Computed values

Formula	Case	Functional	Quadrupole coupling eQVzz/h of ²⁷Al [MHz]	Net spin on the atom (in its Voronoi cell) [electrons]
AlN (aluminum nitride)	Al-site W, charge +2, spin 1/2, about Cs symmetry, nucleus: Al with 4 N at 1.85 to 1.94 Å, 3.21 Å from the atom with the most spin, mean of 2 alike	r2SCAN on HSE06 geometries	7.25	0.010